DFT results

compound  space group  case  theory  result  experiment
Ca$_2$ZnO$_3$ (calcium zinc oxide)  #9  -  hybrid DFT (HSE06)  calculated band gap E$_g$ 4.11 eV  -
intermetallic Mn$_3$Fe$_5$  #155  -  DFT (PBEsol)  E$_{form}$ 0.09 eV atom⁻¹  -
intermetallic CaGa$_3$Al  #107  fixed BaGa$_3$Al cell  HISS  calculated band gap E$_g$ 0.00 eV  -
lithium metagallate  #122  -  DD-r2SCANH  calculated band gap E$_g$ 6.59 eV  LiGaO2 (orthorhombic, Pna21): band gap = 5.6 eV
V$_4$ReCu$_3$As$_4$ (vanadium rhenium copper arsenide)  #107  -  PET-MAD-S 1.6 (machine-learned potential)  Debye characteristic temperature from elastic data 317.0 K  -
Zr2RuRh  Fm-3m  -  PET-OMAD-S (machine-learned potential)  longitudinal wave speed c$_L$ in a polycrystal 5.004 km/s; transverse wave speed c$_T$ in a polycrystalline solid 2.195 km/s; Debye characteristic temperature from elastic data 286.7 K  -
CsCoS$_2$ (cesium cobalt sulfide)  #71  -  DFT (r2SCAN)  net magnetization 0.95 μ_B/atom  -
CSiV$_2$  #31  fixed Mo$_2$CSi cell  DFT (r2SCAN)  intrinsic resistivity at 300 K 53.3 uOhm cm  -